Calculated properties

We ran HSE06 on BaSiH2 (space group P2_1/m) and found that its formation energy is -0.41 eV/atom.
When CdS (space group Pm-3n) is calculated with GGA-PBE, the formation energy is -0.59 eV/atom. Measurements on CdS (α (hexagonal), P63mc) find a formation enthalpy of -162 kJ/mol (298 K).
We ran r2SCAN+rVV10 on Cs4TeCl2 (space group P4/mmm) and found that its formation energy is -1.83 eV/atom.
We ran r2SCAN+rVV10 on CaFe4P4 (space group P4/mmm) and found that its formation energy is -0.48 eV/atom.